When AsCd3Se3Te5Zn6 (space group No. 1) (near pair) is calculated with CHGNet 0.3.0 (machine-learned potential), the E(pair) − E(isolated defects) is 0.068 eV. When Al2In2N7OSc4 (space group No. 8) (middle impurity pair) is calculated with N12 (remark: doubtful: it includes the strain energy of another functional's geometry), the E(pair) − E(isolated defects) is 0.285 eV. We ran DFT-r2SCAN on Bi10O12Se9Sn2 (space group No. 1) (near pair) (remark: doubtful: the cells may differ in a second way, such as a distortion that only some of them made, so their differences needn't come from the stated change) and found that its E(pair) − E(isolated defects) is -0.787 eV. When In4O9PZn4 (space group No. 8) (dopants on mutually distant sites) is calculated with DFT-PBEsol (remark: doubtful: the reference from which the result counts may be unsound), the E(pair) − E(isolated defects) is -0.757 eV.